| formula | symmetry | system | functional | calculated energy band gap [eV] |
|---|---|---|---|---|
| Hg2Zn2SeTe3 | P3m1 | (11-20) surface, 6.6 Å film | HSEsol | 2.1 |
| ScZn2Zr | P4/mmm | - | r2SCAN+SOC | 0.0 |